Task: estimate the PBEsol on HSE06 geometries result for the (Al_Si–F_O) defect complex in quartz (silica) [P3221, no. 154] (charge +1, spin 1/2, about C1 symmetry, nucleus: O with 2 Si at 1.60 to 1.62 Å, 5.03 Å from the atom with the most spin) (remark: HSE06, which gave the structure, may spread the hole too far).
Answer: ¹⁷O Fermi contact term -3.56 MHz, ¹⁷O anisotropic hfi parameter (A∥ − a)/2 -4.06 MHz, electric quadrupole interaction constant eQV_zz/h of O-17 -4.81 MHz and spin density integrated over the atom's Voronoi cell 0.025 electrons

Task: estimate the hybrid DFT (HSE06) result for the (F_O–N_O) defect complex in m-hafnium oxide (charge +1, spin 1/2, on the O site with 3 Hf at a mean 2.08 Å and the O site with 3 Hf at a mean 2.08 Å, about C1 symmetry, nucleus: O with 3 Hf at 2.04 to 2.14 Å, 2.87 Å from the atom with the most spin) (remark: this charge is never the stable one).
Answer: ¹⁷O Fermi contact term -7.39 MHz, ¹⁷O anisotropic hfi parameter (A∥ − a)/2 -4.64 MHz, electric quadrupole interaction constant eQV_zz/h of O-17 -0.71 MHz, η_Q 0.65, spin density integrated over the atom's Voronoi cell 0.028 electrons and site-projected net spin of s character (PAW sphere) 0.001 electrons